compound  symmetry  method  density of states within about 0.2 eV of the Fermi energy [states/eV per atom]  spin polarization near the Fermi level [%]  largest atomic spin magnetic moment [Bohr magnetons]
Mo1 S4 V1  No. 187  PBE+D3(BJ)  0.306  -37.63  0.708